First-principles data

crystal  space group  method  volume [Å³/atom]
Ge2SiC  P-6m2  rev-vdW-DF2  21